Computed values

CuW0.125Mo0.875O4 in P-1, random alloy; hybrid DFT (HSE06); calculated band gap 3.4 eV